Simulation summary

Ba₂PdPtAu₆ (space group C2/m) was studied in DFT (r2SCAN), where its density of states at the Fermi energy including spin-orbit interaction equals 0.26 per eV per atom.

Within hybrid DFT (HSE06), Sc₄PBr₆ (space group Pbam) is found to have a computed energy band gap of 0.0 eV.

Within r2SCAN+rVV10 shifted to the HSE06 gap, C₂₄H₄₀O₂ (space group P1̄) is found to have an energy at which direct absorption first reaches 1 per micrometre of 5.42 eV, a computed absorption threshold measured from the band-gap energy of 0.00 eV, an energy at which direct absorption first reaches 10 per micrometre of 5.42 eV, an absorption coefficient at 589 nm from direct transitions of 0.00 per μm and a limiting efficiency of a 0.5-micrometre-thick solar cell based on the direct absorption spectrum of 0.0 %.

Within DFT (r2SCAN), SrInSn4 (space group Immm) is found to have an incompressibility of 39 GPa.

Within r2SCAN+rVV10, Sr₂ZrSe₄ (space group Pbam) is found to have a slope of Eg versus pressure of -43.5 meV/GPa, a computed ∂Eg/∂(ln V) of 2.16 eV, a computed logarithmic volume derivative of the minimum direct bandgap of 2.16 eV and a bulk modulus of 49.7 GPa.

HfMn₂B₂ (space group I4/mmm) was studied in DFT (r2SCAN), where its mean ε2 over 800–2500 nm (interband only, no Drude term) equals 29.

Within DFT (r2SCAN), BaPdCuAl₅ (space group Imm2) is found to have an incompressibility of 76 GPa.

La2MgAg3Al4 (space group P-4m2) was studied in DFT (r2SCAN), where its reflectivity (450 nm) equals 53 %, its reflectivity (550 nm) equals 51 %, its reflectivity (633 nm) equals 55 % and its reflectivity (650 nm) equals 54 %.

Within DFT (r2SCAN), PdCr₆S₈ (space group R3̄) is found to have a ⟨μ_spin(Cr)⟩ including induced moments of 2.78 μB.

CuSc₅Se₄ (space group I4/m) was studied in DFT (r2SCAN), where its reflectivity (450 nm) equals 30 %, its reflectivity (550 nm) equals 36 %, its reflectivity (633 nm) equals 42 % and its reflectivity (650 nm) equals 43 %.

Hf₃Se (space group Cmcm) was studied in DFT (r2SCAN), where its minimum Hf–Se interatomic distance equals 2.73 Å.

Within r2SCAN+rVV10, Hf₂SbTe₂ (space group P2₁/m) is found to have an average Bader charge of Hf of 1.61 e, an average Bader charge of Sb of -1.25 e and an average Bader charge of Te of -0.98 e.

Within r2SCAN+U, Y-114 (BaYCo₄O₇) (space group Cc) is found to have a μ_0M_s of 0.066 T.

Within DFT (r2SCAN), V₅Mo₄Ru (space group P4/mmm) is found to have a width of the photon-energy range with hyperbolic dispersion of 0.00 eV and a mean ε2 over 800–2500 nm (interband only, no Drude term) of 48.

niobium triselenide (NbSe₃) (space group P2₁/m) was studied in r2SCAN+rVV10, where its reflectivity (450 nm) equals 36 %, its reflectivity (550 nm) equals 33 %, its reflectivity (633 nm) equals 41 % and its reflectivity (650 nm) equals 42 %.

Within DFT (r2SCAN), Mg₆Pd₂Zn (space group P3̄m1) is found to have a Vzz(Pd) of -1.63 ×10²¹ V/m², a palladium electric field gradient (EFG) asymmetry parameter of 0.00, a Pd quadrupolar coupling constant CQ (absolute value) of 26.0 MHz, a position of the highest-frequency peak in the palladium NQR spectrum of 7.80 MHz, a Vzz(Zn) of 0.83 ×10²¹ V/m² and a zinc electric field gradient (EFG) asymmetry parameter of 0.00.

KBiCd₂F₈ (space group Pmmm) was studied in DFT (r2SCAN), where its distance to the convex hull equals 60 meV/atom, its crystal binding energy relative to isolated atoms equals 3.61 eV per atom, its density equals 5.91 g cm⁻³ and its formation energy E_f calculated with spin–orbit coupling (SOC) equals -2.533 eV per atom.

CsCdAmTe3 (space group Cmcm) was studied in r2SCAN+rVV10, where its absolute value of the spin moment μS at the Am site (SOC included) equals 6.02 μB and its net spin magnetisation including spin-orbit coupling equals 5.89 μB per formula unit.

Zr₃Mn₂Ga (space group P4/mmm) was studied in DFT (r2SCAN), where its 11 component of the elastic stiffness tensor in Voigt notation equals 146 GPa, its 12 component of the elastic stiffness tensor in Voigt notation equals 62.1 GPa, its 13 component of the elastic stiffness tensor in Voigt notation equals 72.4 GPa, its 33 component of the elastic stiffness tensor in Voigt notation equals 140 GPa, its 44 component of the elastic stiffness tensor in Voigt notation equals 77.1 GPa and its 66 component of the elastic stiffness tensor in Voigt notation equals 48.3 GPa.

Within GW (G0W0 from r2SCAN), Ba2SrWO6 (space group C2/m) is found to have a computed energy band gap of 4.8 eV.

Within DFT (r2SCAN), Na₃Ag₃HgCl₈ (space group R3̄m) is found to have a volume per atom of 23 Å³ per atom.

Ca₃Au₂Si₃ (space group Cmcm) was studied in DFT (r2SCAN), where its density of states at the Fermi energy including spin-orbit interaction equals 0.34 per eV per atom.

Within DFT (r2SCAN), Rh2PtGe4 (space group C2/m) is found to have an unscreened free-electron (Drude) plasma energy of 4.24 eV, a smallest principal Drude plasma energy ħω_p of 3.02 eV, a lowest plasmon energy of 19.73 eV, a solar absorptivity of the opaque material of 47 %, a VLT (10 nm film) of 24 % and a width of the photon-energy range with hyperbolic dispersion of 0.00 eV.

Within r2SCAN+rVV10, ordered In₀.₂₅Al₀.₇₅Sb (space group P4̄3m) is found to have a 11 component of the elastic stiffness tensor in Voigt notation of 81.2 GPa, a 12 component of the elastic stiffness tensor in Voigt notation of 40.9 GPa and a 44 component of the elastic stiffness tensor in Voigt notation of 37.6 GPa.